formula	space group	system	functional	result
Ta3Zr2CrN6	P3m1	-	DFT-PBE	density of states within about 0.4 eV of the Fermi level 0.421 states/eV per atom; spin polarisation near the Fermi level 12.82 %; largest spin moment on one atom 2.228 μB
rhombohedral antimony	R-3m	-	PET-OMat-S (machine-learned potential)	highest zone-centre vibration of the computed cell 149.0 cm⁻¹
LaIr5	P6/mmm	-	DFT-PBEsol	density of states within about 0.2 eV of the Fermi level 1.318 states/eV per atom
Ti2VCN2	C2/m	(100) in-plane biaxial strain of -1%	LAK	calculated band gap 0.0 eV